Q: What does DFT (r2SCAN) give for AuAs3O8 (C2/m, monoclinic) (remark: doubtful)?
A: The mean distance from the Au site to its 2 nearest neighbours is 2.024 Å.

Q: What does DFT-PBEsol give for In2CdSiO6 (R3, rhombohedral)?
A: The formation energy is -1.81 eV/atom.

Q: What does DFT (LDA) give for NiCuCoTi (F-43m, cubic)?
A: The formation energy is -0.13 eV/atom.

Q: What does hybrid DFT (HSE06) give for VSr2S4 (I4/mmm, tetragonal)?
A: The largest spin moment on one atom is 1.465 μB.

Task: estimate the hybrid DFT (HSE06) result for PbSn3O8 (Pm, monoclinic).
Answer: calculated band gap 1.84 eV

Q: What does GFN1-xTB (tight binding) give for Rh8Ru (I4/mmm, tetragonal)?
A: The volume is 14.2 Å³/atom.

Q: What does r2SCAN+D3(BJ) give for BTe3O3F15 (P6_3/m, hexagonal) ((0001)-plane biaxial strain: -1.5%)?
A: The calculated smallest direct gap is 5.042 eV.

Task: estimate the DFT-PBEsol result for Cu5AgNi2 (C2/m, monoclinic) (+2% strain applied along the [001] axis).
Answer: volume 11.8 Å³/atom